DFT results

[r2SCAN meta-GGA] Ti4ZnIn3 [P4/mmm]: nearest neighbours (Ti–Zn) = 2.77 Å, nearest neighbours (In–In) = 2.95 Å, nearest neighbours (Ti–Ti) = 2.95 Å